According to LAK on r2SCAN geometries, an O atom (bonded to 3 In; 3.55 Å from the defect) at interstitial H (charge +1; as a hydroxyl; nearest metals In at 2.7 Å, In at 2.7 Å, In at 2.8 Å, In at 3.1 Å and In at 3.3 Å) in amorphous In2O3 (a-In2O3) (remark: such values missed their lab check; a learned potential made the glass; includes a lasting rearrangement of the glass) has a ¹⁷O quadrupole coupling constant (C_Q) of 5.09 MHz.
At the ωB97M-V//ωB97X-D3(BJ) level, the ZrH + F channel of gas-phase ZrHF dissociation (remark: not checked against measurements; a ground state's spin is unsure) shows a D_0 of 6.80 eV.
At the HSE06-D3(BJ)//r2SCAN+rVV10 level, the reaction O-[C4H12NSi]* + MoO2Cl2 → O-MoOCl2(O[C4H12NSi])* at a full inhibitor layer of bis(dimethylamino)dimethylsilane (bound by SiMe2(NMe2)2 + H* → SiC4H12N* + C2H7N; 2.0 per nm²), less one molecule per cell, on β-Si3N4(0001) with 6.0 OH and 6.0 NH per nm² (1.50 nm² cell) (remark: not checked against measurements; the slab has a lower form) shows an energy of the transition state with respect to the separated reactants of 1.54 eV, a reaction barrier from the adsorbed state of 2.58 eV and a ΔE, separated reactants → adsorbed products of -0.48 eV.
According to PBEsol, interstitial F in PtSi (space group Pnma) (remark: not checked against measurements; the crystal distorts easily, so it may depend on the cell; a host atom left its site as it relaxed) has a relative formation energy of F (most stable site = 0) under extreme Pt-rich conditions, at which a native defect forms at no energy cost of 1.27 eV, a relative formation energy of F (most stable site = 0) under extreme Si-rich conditions, at which a native defect forms at no energy cost of 1.94 eV and a formation energy above that of the most favorable F site, for chemical potentials at the middle of their allowed range of 1.46 eV.
According to r2SCAN+rVV10, a free-standing (0001) film of 6 cation layers cut from wurtzite (P63mc) AlN (2×2 cell, with 2 × (Cl⁻ added on the positive face and H⁺ added on the negative face) per 33 Å² cell) (remark: not checked against measurements; sensitive to the arrangement of H; the k-mesh can miss a band edge) has an ionisation energy of the positively polarised face of 3.97 eV, an ionization potential (IP) of the negative polar face of 5.06 eV, an electron affinity of the positive polar surface of 3.24 eV, an electron affinity (EA) on the face with negative polarisation charge of 4.33 eV and a calculated electronic band gap (counting any surface states) of 0.74 eV.
At the r2SCAN level, an O atom (bonded to 2 In, 1 Ga and 1 Zn; 2.78 Å from the defect) at an O vacancy holding one H (charge +1; as H on metal; the missing O was bonded to 1 In, 1 Ga and 2 Zn; nearest metals Zn at 1.6 Å, In at 2.0 Å, Ga at 2.5 Å, Zn at 3.1 Å and Zn at 3.3 Å) in amorphous phase of In-Ga-Zn-O with 1:1:2 cation stoichiometry (remark: not checked against measurements; a learned potential made the glass; includes a lasting rearrangement of the glass; without the cell's charged background, about 0.2 eV higher per unit of positive charge; with the core hole its sign may differ) shows a ΔEB(O 1s, initial state) with respect to the pristine-film O average of -0.13 eV and an initial-state O 1s core-level binding energy shift relative to the same atom in the defect-free structure of 0.19 eV.
At the r2SCAN+rVV10 level, perovskite BaTiO3 with 2 substitutional Ta_Ti and 1 V_Ba in 8 formula units (lowest arrangement found, stress-free, space group Cm, pseudocubic axes a ≤ b ≤ c) (remark: not checked against measurements) shows a unit-cell dimension a of 3.995 Å, a lattice parameter b of 3.995 Å, a c lattice parameter of 4.025 Å, a volume per formula unit of 64.25 Å3, an avg. ∠M–X–M (X = anion linking MX₆ octahedra) of 173.4 deg and a maximum deviation from 90° of the angles between lattice vectors of 0.2 deg.
According to r2SCAN+rVV10, the band of the antisymmetric Hf-O stretch of O bonded to two Hf (mixed with the antisymmetric Hf-O stretch of O bonded to three Hf; one mode per cell) at the reacting site after the step O-H* + O-HfCl3* → (O)2HfCl2* + HCl (earlier: HfCl4 binds at O-H and loses Cl as HCl) on hydroxylated monoclinic HfO2(-111), with 2.3 terminal OH and 2.3 bridging OH per nm² (1.3 nm² cell) (remark: the product may have lower forms) has an average length of the stretching bonds of 1.897 Å, a k∥ (Cartesian, interatomic, along the bond) of 25.2 eV/Å² and a contribution of the assigned motion to the band of 57 %.
At the ωB97M-V//ωB97X-D3(BJ) level, the reaction MoF3Cl2⁺(g) → MoF2Cl2(g) + F⁺(g) (remark: not checked against measurements) shows a D(0 K) of 11.27 eV.
According to rev-vdW-DF2//r2SCAN+rVV10, the reaction Si3H8(g) + H* → Si2H5* + SiH4(g) (exchange with a surface group; the molecule's Si atom gives one of its own H atoms to the leaving group, and takes the surface's) at a surface Ge atom on Ge(110) surface covered with adsorbed hydrogen (1.36 nm² cell) (remark: not checked against measurements) has an energy barrier measured from the adsorbed state of 1.61 eV, an ETS − E(separated reactants) of 1.27 eV, a reverse barrier height with respect to the products in their adsorbed state of 1.90 eV and a ΔE‡_overall, largest rise from any state to a subsequent one, desorption step included of 1.61 eV.
According to HSE06-D3(BJ)//r2SCAN+rVV10, the reaction Mg(HCOO)* + Cl* → Mg vacancy + MgCl(HCOO)(g) at a top Mg atom (originally bonded to 5 Cl) on MgCl2(10-14) (1.56 nm² cell) (remark: not checked against measurements) has an energy to desorb the etch product of 3.36 eV.
According to CCSD(T)//ωB97X-D3(BJ), the PtBr(CO) + CO dissociation channel of the isolated PtBr(CO)2 molecule (remark: not checked against measurements) has a D_0 of 1.01 eV.